DFT results

Calculations on In2BrCl (space group P4/mmm) (1 + 1 superlattice) with DFT-HSE06 yield a me* of 0.34 m0.
With DFT-PBEsol, we obtain for Ba2Ag2In (space group Immm) a heat of formation of -0.34 eV/atom.
With PET-MAD-S 1.6 (machine-learned potential), we obtain for TiNbW2C3 (space group Cm) (1 + 1 superlattice) a heat of formation of -0.51 eV/atom.
Calculations on K2Al2SeS3 (space group Cm) with DFT-HSE06 (remark: doubtful) yield a me* of 0.39 m0.
Calculations on LaCN2Br (space group P2_1/m) with DFT-PBEsol yield a calculated band gap of 3.26 eV.
With vdW-DF3-opt1, we obtain for ZrTaV4 (space group F-43m) (1 + 1 superlattice) a shear sound speed (polycrystalline) of 1.444 km s⁻¹ and an elastic Debye temperature θD of 197.5 K.
Calculations on Ti2Si (space group P4/nmm) with rSCAN yield a DOS near EF (about ±0.4 eV) of 0.831 states/eV per atom.
Calculations on FeCoNi2 (space group Pmm2) with SCAN yield a total magnetic moment per atom of 1.49 μB per atom.
Calculations on LiSeAsS (space group Pm) with revPBE0 (remark: doubtful) yield a R at 589 nm of 59.59 % and an extinction coefficient at 589 nm of 3.801.
With BEEF-vdW, we obtain for ZrCu (space group Cmmm) (remark: doubtful: it relaxed to a cell whose proportions differ from the given one's by over 8%) an average volume per atom of 17.7 Å3/atom.
Calculations on rocksalt MnSe with AM05 (remark: not the ground state) yield a DOS near EF (about ±0.4 eV) of 0.618 states/eV per atom, a DOS spin polarization near EF of -33.47 % and a maximum local spin moment of 4.286 μ_B.
Calculations on HfZrTeSe (space group Pm) (2 + 2 superlattice) with DFT-PBEsol yield a heat of formation of -1.00 eV/atom.
Calculations on TaNiP (space group Pnma) with DFT-PBEsol yield an average volume per atom of 12.6 Å3/atom.
Calculations on MnCu2Ag2ZnAl2 (space group P4/mmm) (2 + 2 superlattice) with MS0 yield a DOS near EF (about ±0.4 eV) of 0.318 states/eV per atom, a DOS spin polarization near EF of -21.13 % and a maximum local spin moment of 3.873 μ_B.
Calculations on Sn3Pb3Se2Te4 (space group Pm) with DFT-PBEsol yield an average volume per atom of 30.6 Å3/atom.
With PBEsol+DMFT, we obtain for LaYMnRh2 (space group Pmmm) (1 + 1 superlattice) a largest lasting magnetic moment of any d shell in the paramagnetic regime of 3.896 μ_B and a largest instantaneous d-shell moment m_inst of 3.999 μ_B.